Calculated properties

PBEsol gives the (001) surface of Ni2GeSi (P21/m) (17.0 Å film) a γ_surf of 1.64 J m-2.
r²SCAN predicts that a (100) slab of MoSi2-type Zr2Pd (I4/mmm) (film 6.6 angstroms in thickness) (remark: doubtful: it includes the strain energy of another functional's geometry) has a γ_surf of 1.95 J m-2.
WC gives a (001) slab of rock-salt InN (film 9.3 angstroms in thickness) (remark: doubtful: it includes the strain energy of another functional's geometry) a γ_surf of 0.93 J m-2.
rev-vdW-DF2 gives a (110) slab of cubic CaCl2 (Fm-3m) (film 4.7 angstroms in thickness) a γ_surf of 0.34 J m-2.
PBE predicts that a (0001) slab of hexagonal Ni3Sn (film 6.3 angstroms in thickness) (remark: doubtful: it includes the strain energy of another functional's geometry) has a γ_surf of 1.32 J m-2.
optB88-vdW gives the (110) surface of PtAgCuZn (Pmm2) (4.5 Å film) (remark: doubtful: it includes the strain energy of another functional's geometry) a γ_surf of 1.12 J m-2.
PBEsol predicts that a (11-20) slab of rhombohedral SbAs (R3m) (film 18.3 angstroms in thickness) has a γ_surf of 0.56 J m-2.
PET-OMAD-S (machine-learned potential) gives the (110) surface of zinc-blende GaAs (F-43m) (10.0 Å film) a γ_surf of 0.64 J m-2. In experiments on it, the surface energy is 0.86 J/m² (zinc-blende, (110) face).